* H-passivated diamond(111) with a single H on each top-layer C, gain peak (mostly the antisymmetric deformation of CH3 bonded to N; the higher in wavenumber of 2 such) in the infrared difference spectrum (after less before, reacting groups only, field normal to the surface, 20 cm-1 line width) of the step C-H* + Hf(NMe2)4 → C-Hf(NMe2)3* + HNMe2, slab model with a cell area of 0.9 nm²: r²SCAN+rVV10 (remark: the product may have lower forms) harmonic normal-mode frequency 1501 cm^-1
* cubic BAs, defect pair of a C atom occupying an As lattice site and a Si atom occupying a B lattice site (C_As–Si_B), charge 0, C3v symmetry, local vibrational mode: the 3rd highest of 9, mostly of atoms other than the defect's C and Si, 2-fold degenerate, in a phonon gap: r2SCAN (remark: its lab check passed, but had no case like this) mode frequency (harmonic) 597 cm^-1, vibrational wavenumber in the harmonic approximation using a cell with 64 sites and a single k point 590 cm^-1
* Mo(110), with half a layer of O in threefold hollows (2×1), band of the rock of CH3 bonded to N (mixed with the antisymmetric N-C stretch of CH3 bonded to N; the 3rd highest in wavenumber of 4 such; 2 modes per cell) at the reacting site after the step SiMe3(NMe2) → SiMe3* + NMe2*, 1.1 nm² cell: rev-vdW-DF2 (remark: such values missed their lab check in r2SCAN+rVV10; the product may have lower forms) ω_harm (intensity-weighted mean) 1068 cm^-1
* α-cristobalite SiO2(101) with 4.9 single silanols per nm², band of the bend of OH bonded to Si (mixed with the Si-O stretch of OH bonded to Si; motion of the slab's own bonds; one mode per cell) at the reacting site after the step O-Hf(C5H5)(NMe2)2* → O-HfH(C5H5)(NMe2)* + MeN=CH2 (earlier: HfCp(NMe2)3 binds at O-H and loses NMe2 as HNMe2), 1.6 nm² cell: PBEsol (remark: such values missed their lab check in r2SCAN+rVV10; the product may have lower forms) harmonic normal-mode frequency 992 cm^-1
* (2×1)-reconstructed Si(100) surface with each dimer capped by one NH2 and one H and all NH2 on the same side of the row, band of the bend of NH bonded to Hf and Si (mixed with the N-C stretch of CH3 bonded to N; 2 modes per cell) at the reacting site after the step N-H* + Hf(NEtMe)4 → N-Hf(NEtMe)3* + HNEtMe, slab model with a cell area of 1.2 nm²: PBEsol (remark: the product may have lower forms) ω_harm (intensity-weighted mean) 967 cm^-1
* α-quartz GeO2 (P3121), Hf on Ge's site next to P on Ge's site, charge +1, C1 symmetry, local vibrational mode: the 6th highest of 9, in a phonon gap: r2SCAN (remark: its lab check passed, but had no case like this) mode frequency (harmonic) 657 cm^-1
* pristine Pt(111) slab, band of the Mo-O stretch of O bonded to Mo and Pt (one mode per cell) at the reacting site after the step MoO2Cl2 → MoO2Cl* + Cl*, slab model with a cell area of 1.1 nm²: rev-vdW-DF2 (remark: such values missed their lab check in r2SCAN+rVV10; the product may have lower forms) harmonic normal-mode frequency 780 cm^-1
* InP, defect pair of a Cd atom occupying an In lattice site and a Si atom occupying an In lattice site (Cd_In–Si_In), charge 0, Cs symmetry, local vibrational mode: the highest of 8 found about its light atoms, mainly a stretch of P-Si: RPBE at r²SCAN's lattice (remark: further local modes may be missing) vibrational wavenumber in the harmonic approximation using a cell with 64 sites and a single k point 432 cm^-1
* pristine Ir(111) slab, band of the symmetric C-H stretch of CH2 bonded to C and Ir (mixed with the antisymmetric C-H stretch of CH3 bonded to C; one mode per cell) at the reacting site before the step Et* + H* → C2H6 (earlier: C2H6 dissociates at a bond to H), slab model with a cell area of 1.0 nm²: rev-vdW-DF2 (remark: such values missed their lab check in r2SCAN+rVV10) harmonic normal-mode frequency 2930 cm^-1
* β-Si3N4(0001) (NH2: 6.0 nm⁻², NH: 6.0 nm⁻²), band of the rock of NH2 bonded to Si (mixed with the Si-N stretch of NH2 bonded to Si; motion of the slab's own bonds; the lower in wavenumber of 2 such; one mode per cell) at the reacting site after the step N-H* + N-Hf(NH2)3* → (N)2Hf(NH2)2* + NH3 (earlier: HfCl4 binds at N-H and loses Cl as HCl, then NH3 replaces the grafted group's Cl with NH2, releasing HCl (three times)), slab model with a cell area of 1.5 nm²: r²SCAN+rVV10 (remark: such values missed their lab check in r2SCAN+rVV10; the product may have lower forms; less sure, as it couples to atoms that were held) harmonic normal-mode frequency 884 cm^-1
* GaN, defect pair of a S atom occupying a N lattice site and a N-site vacancy (S_N–V_N), charge 0, Cs symmetry, local vibrational mode: the 2nd highest of 3, in a phonon gap: r2SCAN (remark: its lab check passed, but had no case like this; the structure may be metastable in r2SCAN) mode frequency (harmonic) 375 cm^-1, ω_harm (³²S → ³⁴S at the defect S atom) 366 cm^-1
* zircon-type ZrSiO4, defect pair of an Al atom occupying a Si lattice site and a H interstitial (Al_Si–H_i), charge 0, C1 symmetry, local vibrational mode: the 3rd highest of 4, a bend or wag of H across its bond to O, in a phonon gap: RPBE at r²SCAN's lattice (remark: its lab check passed, but had no case like this) mode frequency (harmonic) 784 cm^-1
* cubic Y2O3, defect pair of a Si atom occupying an Y lattice site and an O-site vacancy (Si_Y–V_O), charge +1, C1 symmetry, local vibrational mode: the 2nd highest of 3: PBEsol at r²SCAN's lattice (remark: its lab check passed, but had no case like this) mode frequency (harmonic) 642 cm^-1
* Ge, defect pair of substitutional Al and substitutional N (Al_Ge–N_Ge), at the measured lattice, charge -2, Cs symmetry, local vibrational mode: the highest of 5, shared by the defect's N and Al: r2SCAN (remark: the cell may be too small) mode frequency (harmonic) 662 cm^-1, vibrational wavenumber in the harmonic approximation using a cell with 64 sites and a single k point 678 cm^-1, harmonic LVM frequency (defect nitrogen as ¹⁵N instead of ¹⁴N) 645 cm^-1
* α-Al2O3 (R-3c), C on O's site next to F on O's site, charge -3, C1 symmetry, local vibrational mode: the highest of 2: RPBE at r²SCAN's lattice (remark: its lab check passed, but had no case like this) vibrational wavenumber in the harmonic approximation using a cell with 80 sites and a single k point 1006 cm^-1
* wurtzite BeO (P63mc), defect pair of a B atom occupying a Be lattice site and a B atom occupying a Be lattice site (B_Be–B_Be), charge -1, C1 symmetry, local vibrational mode: the only one, shared by the defect's B and B: HSE06 at r²SCAN's lattice (remark: its lab check passed, but had no case like this) mode frequency (harmonic) 1232 cm^-1
* wurtzite ZnO (P63mc), Al on Zn's site next to Sn on Zn's site, charge +1, Cs symmetry, local vibrational mode: the 5th highest of 7, in a phonon gap: r2SCAN (remark: its lab check passed, but had no case like this; the structure may be metastable in r2SCAN) mode frequency (harmonic) 329 cm^-1
* bare bixbyite In2O3(111), band of the Mo-Cl stretch of Cl bonded to Mo (one mode per cell) at the reacting site after the step MoO2Cl2 → MoO2Cl* + Cl*, 1.8 nm² cell: rev-vdW-DF2 (remark: such values missed their lab check in r2SCAN+rVV10; other bonds also changed, which the equation doesn't show; the product may have lower forms) harmonic normal-mode frequency 442 cm^-1
* GaAs, defect pair of an As-on-Ga antisite and a B atom occupying a Ga lattice site (As_Ga–B_Ga), charge 0, Cs symmetry, local vibrational mode: the 3rd highest of 3: RPBE at r²SCAN's lattice vibrational wavenumber in the harmonic approximation using a cell with 64 sites and a single k point 493 cm^-1
* pristine Rh(111) slab, band of the up-and-down vibration of H bonded to three Rh (mixed with the in-plane vibration of H bonded to three Rh; one mode per cell) at the reacting site after the step SiH2Cl* → SiH2* + Cl* (earlier: SiH2Cl2 dissociates at its bond to Cl), slab model with a cell area of 1.0 nm²: rev-vdW-DF2 (remark: such values missed their lab check in r2SCAN+rVV10; the product may have lower forms) harmonic normal-mode frequency 1337 cm^-1
* amorphous InGaZnO4 with 6.9 OH/nm², band of the bend of OH bonded to Al and In (the lower in wavenumber of 2 such; 2 modes per cell) at the reacting site after the step O-H* + AlMe3 → O-AlMe2* + CH4, slab model with a cell area of 1.2 nm²: r²SCAN+rVV10 (remark: such values missed their lab check in r2SCAN+rVV10; one small patch, and a learned potential made the glass; the product may have lower forms; less sure, as it couples to atoms that were held) ω_harm (intensity-weighted mean) 400 cm^-1, harmonic frequency with H replaced by D 359 cm^-1
* a-Si2N2O with 1.7 NH2, 3.4 OH and 3.4 NH surface sites per nm², band of the Si-N stretch of NH2 bonded to Si (2 modes per cell), slab model with a cell area of 1.2 nm²: PBEsol (remark: such values missed their lab check in r2SCAN+rVV10; one small patch, and a learned potential made the glass) ω_harm (intensity-weighted mean) 860 cm^-1
* pristine Ru(0001) slab, band of the symmetric Mo-Cl stretch of Cl bonded to Mo and Ru (one mode per cell) at the reacting site after the step MoCl3* → MoCl2* + Cl* (earlier: MoCl5 dissociates at its bond to Cl, then the fragment gives Cl to the face), slab model with a cell area of 1.0 nm²: PBEsol (remark: such values missed their lab check in r2SCAN+rVV10; other bonds also changed, which the equation doesn't show; the product may have lower forms) harmonic normal-mode frequency 305 cm^-1
* GaP, defect pair of a H interstitial and a H interstitial (H_i–H_i), charge 0, D2d symmetry, local vibrational mode: the highest of 3, mainly a stretch of H-H: r2SCAN mode frequency (harmonic) 4111 cm^-1, vibrational wavenumber in the harmonic approximation using a cell with 64 sites and a single k point 4125 cm^-1, harmonic vibrational frequency of the doubly deuterated defect (both H → D) 2908 cm^-1